Crystal & Space group & System & Functional & Remark & Result \\
\hline
Zn₃PtGa₄ & P4/mmm, tetragonal & - & r²SCAN+SOC & - & electronic DOS in a window of about ±0.2 eV centered on the Fermi energy 0.344 states/eV per atom \\
Ba2Cu3S5 & Cmmm & +3% biaxial strain in the (001) plane & N12 & - & electronic DOS in a window of about ±0.2 eV centered on the Fermi energy 0.385 states/eV per atom; E_strain 17.96 meV per atom; mean in-plane stress σ∥ (positive = tensile) 4.079 GPa \\
Fe₂Si & P3̄m1, trigonal & -0.5% biaxial strain in the (0001) plane & DFT (LDA) & - & electronic DOS in a window of about ±0.2 eV centered on the Fermi energy 0.697 states/eV per atom; spin polarisation in the vicinity of the Fermi level 31.43 %; largest on-site spin moment 2.346 μB; E_strain 0.953 meV per atom; mean in-plane stress σ∥ (positive = tensile) -2.879 GPa \\
TiPt2S2Se4 & P3m1 & at 1 GPa & GFN1-xTB (tight binding) & doubtful: it relaxed to a cell whose proportions differ from the given one's by over 8% & electronic DOS in a window of about ±0.2 eV centered on the Fermi energy 1.095 states/eV per atom \\
Zr₂Nb & I4/mmm, tetragonal & on the lattice of Ta2Nb & DFT-HSE06 & - & electronic DOS in a window of about ±0.2 eV centered on the Fermi energy 1.211 states/eV per atom; mean magnitude of the group velocity on the Fermi surface 4.530 10⁵ m/s \\
IrAuCu2 & R3m & - & AM05 & - & electronic DOS in a window of about ±0.2 eV centered on the Fermi energy 0.646 states/eV per atom; mean magnitude of the group velocity on the Fermi surface 4.221 10⁵ m/s \\
Zr₂CuGe & P4/mmm, tetragonal & on the lattice of Ti2CuGe & DFT-HSE06 & - & electronic DOS in a window of about ±0.2 eV centered on the Fermi energy 0.450 states/eV per atom \\
Au₂AgSn₂ & P3m1, trigonal & on the lattice of Pd2AgSn2 & BLYP & - & electronic DOS in a window of about ±0.2 eV centered on the Fermi energy 0.401 states/eV per atom \\
Mg2Y2HgAu3 & I4mm & - & r²SCAN+SOC & - & electronic DOS in a window of about ±0.2 eV centered on the Fermi energy 0.459 states/eV per atom \\
YAu₅ & P6̄2m, hexagonal & - & optB88-vdW & doubtful: the average over energy may be far from the value at the Fermi level itself, and can even change the other way & electronic DOS in a window of about ±0.2 eV centered on the Fermi energy 0.451 states/eV per atom \\
VSn2S3Se3 & R3 & - & rVV10 & - & electronic DOS in a window of about ±0.2 eV centered on the Fermi energy 0.310 states/eV per atom \\
MgScInSi & Pmmm, orthorhombic & - & OFR2 & - & electronic DOS in a window of about ±0.2 eV centered on the Fermi energy 0.470 states/eV per atom; mean magnitude of the group velocity on the Fermi surface 5.945 10⁵ m/s \\
FeCo₄Ge₃ & P4/mmm, tetragonal & - & DFT-r2SCAN & - & electronic DOS in a window of about ±0.2 eV centered on the Fermi energy 0.288 states/eV per atom; spin polarisation in the vicinity of the Fermi level 15.59 %; isotropic shear modulus μ (Hill approximation) 42.98 GPa; Hill-averaged Young's modulus 119.4 GPa; elastic constant C11 263.6 GPa; elastic constant C12 142.9 GPa \\
Rh₃Sn & P6₃/mmc, hexagonal & on the lattice of Ni3Sn & HSEsol & doubtful & electronic DOS in a window of about ±0.2 eV centered on the Fermi energy 0.439 states/eV per atom \\
LaRu₂SiAs & I4mm, tetragonal & at 2 GPa & r²SCAN+SOC & - & electronic DOS in a window of about ±0.2 eV centered on the Fermi energy 0.420 states/eV per atom \\
Rh₃Hg₂Sb & P3̄m1, trigonal & - & DFT-r2SCAN & - & electronic DOS in a window of about ±0.2 eV centered on the Fermi energy 0.684 states/eV per atom \\